formula & case & theory & remark & Arrhenius activation energy for desorption of the gaseous product at 250 °C [eV] & log10 of the pre-exponential factor for product desorption in s⁻¹ at 250 °C & log10(k_des/s⁻¹) of the gaseous product at 250 °C \\
\hline
SiOCH model surface of methylated a-SiO2 (2.8 Si-CH3/nm², 1.4 OH/nm²) & reaction [C4H9O3P]H* + Ru(EtCp)(dmpd) → [C4H9O3P]Ru(EtCp)* + Hdmpd (Ru(EtCp)(dmpd) = (2,4-dimethylpentadienyl)(ethylcyclopentadienyl)ruthenium) at a full inhibitor layer of butylphosphonic acid (bound by BuPO3H2 + OH* → PC4H10O3* + H2O; 0.7 per nm²), 1.45 nm² periodic slab, gas held at 10 Pa & transition-state theory on r²SCAN+rVV10 & not checked against measurements; one patch of a glass that a learned potential made; the slab may have a lower form; with estimated vibrations & 0.89 & 19.7 & 11.1 \\